Calculated properties

[r²SCAN+rVV10] Rb3Mo7S14F3 (space group P-1): energy of formation = -1.4 eV/atom
[r²SCAN+rVV10] norbergite-type Al3BO6: energy of formation = -3.2 eV/atom
[PBE] Ta2ReB3 (space group Cmcm): energy of formation = -0.6 eV/atom
[r2SCAN] YFe2B2 (space group I4/mmm), spin-paired calculation: energy of formation = -0.3 eV/atom
[r²SCAN+U+rVV10] Rb2CrBrCl3 (space group Aea2): energy of formation = -1.8 eV/atom
[r²SCAN+U] MoCl3 (space group P-31m): energy of formation = -1.3 eV/atom; vs observed: MoCl3 (phase not stated): formation enthalpy = -92.5 kcal/mol, or -1 eV/atom (298 K)
[rev-vdW-DF2] Ca2PoCl2 (space group R-3m): energy of formation = -2.1 eV/atom
[r2SCAN] Sc2Al3Si (space group Amm2): energy of formation = -0.4 eV/atom